| crystal | space group | functional | remark | ω_max(Γ) [cm^-1] |
|---|---|---|---|---|
| rhombohedral ordered Cd0.375Hg0.625Se0.5Te0.5 | R3m | Stillinger-Weber (force field) | without LO-TO splitting | 240 |